According to r2SCAN+rVV10, H2 adsorbed on a full inhibitor layer of methanethiol (bound by MeSH → CH3S* + ½ H2; 6.2 per nm²) on TiN(100) (clean surface) (1.78 nm² of surface per supercell) has a shortest hydrogen–titanium distance, from the molecule to the surface of 2.14 Å, an increase in d(H-H) over its gas-phase value for the adsorbed molecule's most stretched H-H bond of 3 % and a net charge of the adsorbed molecule by Bader charge analysis of -0.02 e.